First-principles data

AgCdVO4 [Cmcm] by derived from the RPA on formation and cohesion (on r2SCAN's orbitals) -> formation energy per O atom by the RPA -2.88 eV
LiTaO₂ [No. 194] by the RPA on the volume (on r2SCAN's orbitals) -> volume by the RPA 9.45 Å³ per atom
MgMn₆Sn₆ [No. 191] by r2SCAN -> density 7.14 g/cm³, energy above competing phases 25 meV/atom, cohesive energy 3.18 eV/atom, states at Fermi level 0.41 per eV per atom
Cs₂MgF₄ [No. 139] by AFQMC on cohesion (against r2SCAN) -> correction by AFQMC to the cohesive energy 0.00 eV per atom
B3 beryllium selenide by r2SCAN -> bulk modulus 80 GPa [expt.: bulk modulus = 92 GPa (zincblende)]
pentlandite nonacobalt octasulfide by r2SCAN -> density 5.68 g/cm³, energy above competing phases 50 meV/atom, cohesive energy 4.32 eV/atom, states at Fermi level 0.30 per eV per atom [expt.: density = 5.321 g/cm³ (pycnometry), cohesive energy = 4.23 eV per atom]
Y₂OSe₂ [No. 12] by r2SCAN -> shear modulus 28 GPa, Young's modulus 71 GPa
ZnSe₂ (zinc diselenide) [No. 113], light: sun, lifetime: 1, gap: HSE06, bands: semilocal by HSE06, with r2SCAN's spin-orbit correction -> calculated band gap in the cell 1.85 eV
SrLa₂Se₄ [No. 122] by HSE06 -> net moment 0.0 μB per atom
CuIn₃P₂S₂ [No. 115] by r2SCAN+rVV10 -> net moment 0.0 μB per atom
Ba₈Sb₄O₁₇(111̄) surface [No. 8] by r2SCAN -> surface energy 0.6 J/m²
Y3HfN4 [Cmmm] by r2SCAN -> volume 14 Å³ per atom
Mn₅Ti(PO₄)₆ [No. 4] by r2SCAN+U -> volume 12 Å³ per atom
Sb2Se2S [Pnma], (201) surface by r2SCAN+rVV10 -> surface energy 0.3 J/m²
Zn₂GeSiAs₄ [No. 82] by HSE06 -> calculated least direct gap 1.52 eV
Ti₃Al₂O [No. 213] by r2SCAN -> energy of formation -1.3 eV per atom
La₃MnRuS₇ [No. 4] by r2SCAN -> largest atomic moment 4.21 μB, magnetisation 0.00 T, lead of parallel spins over the best other order -55 meV per magnetic atom
pseudobrookite-type Sc₂TiO₅(100) surface by r2SCAN -> surface energy 1.0 J/m²
Sc₃AlO₆(111) surface [No. 206] by r2SCAN -> surface energy 1.1 J/m²
Fe₂Co₃ [No. 139] by OFR2 -> largest atomic moment 2.81 μB, magnetisation 2.26 T, size of the spin polarisation at Fermi level 39 %, lead of parallel spins over the best other order 92 meV per magnetic atom
Nd2Fe15Co2 [R-3m], u: 7.1, double counting: fixed, bands: r2scan, kelvin: 600 by r2SCAN+DMFT at 600 K with U = 7.1 eV and a fixed double counting, paramagnetic (remark: 4f levels left out; 4f moments left out) -> paramagnet's gap by DMFT 0.0 eV, paramagnet's largest lasting local moment along one axis by DMFT 1.71 μB, largest instantaneous local moment along one axis by DMFT 2.34 μB
Hf₂Ni₃Al₅(011) surface [No. 36], spin-unpolarized by r2SCAN -> surface energy 2.0 J/m²
TiTaRu2 [Fm-3m] by the RPA on formation and cohesion (on r2SCAN's orbitals) (remark: from hcp Ti) -> formation energy by the RPA -0.543 eV per atom
AgZnInTe₃ [No. 20] by r2SCAN+rVV10 -> bulk modulus 47 GPa
Ta2ReOs [Fm-3m], (331) surface by r2SCAN -> work function 4.4 eV
FeCo₃Ni₃ [No. 160] by r2SCAN -> largest atomic moment 2.86 μB, magnetisation 1.60 T, size of the spin polarisation at Fermi level 70 %, lead of parallel spins over the best other order 17 meV per magnetic atom
Cd₂Ge₂Sb₃P(311̄) surface [No. 5] by r2SCAN+rVV10 -> surface energy 0.6 J/m²
WC-type molybdenum monocarbide(112̄0) surface by r2SCAN -> work function 4.2 eV [expt.: MoC (phase not stated): work function = 3.8 eV]
Ba₂HfTiO₆ [No. 99] by r2SCAN -> density 7.19 g/cm³, energy above competing phases 2 meV/atom, cohesive energy 6.75 eV/atom
shandite-type Co₃Sn₂S₂, transition: Curie by r2SCAN linear response -> mean-field Curie temperature by linear response 126 K, Curie-Weiss temperature by linear response 126 K, magnon bandwidth by linear response 299 meV
ordered ZnTe₀.₅Se₀.₅ [No. 115] by r2SCAN -> volume 26 Å³ per atom
murdochite-type Ni6MnO8 [Fm-3m], start: r²SCAN by G0W0 from r2SCAN -> band gap by G0W0 from r2SCAN 2.83 eV, least direct gap within one spin by G0W0 from r2SCAN 2.90 eV, splitting of the conduction edge between the spins by G0W0 from r2SCAN 0.43 eV, splitting of the valence edge between the spins by G0W0 from r2SCAN 0.04 eV